Calculated properties

| compound | case | method | remark | shortest Co-Si distance from the solute [Å] | shortest Co-Ti distance from the solute [Å] | Bader charge of the Co solute [e] | Hirshfeld magnetic moment of the Co solute [μB] | Voronoi volume of the Co solute [Å³] |
|---|---|---|---|---|---|---|---|---|
| Co substituting for Ti at the coincidence interface of C54 TiSi2(001) with Si-terminated 3C-SiC(111) | most stable site, one solute atom per 0.59 nm², matched at 3:7 surface cells, rotated by 10.7°, SiC strained by 1.6% and 1%, with a the shortest axis and c the longest | r²SCAN | an idealized interface, with no sites tried inside the SiC | 2.25 | 2.91 | -0.53 | 0.00 | 13.0 |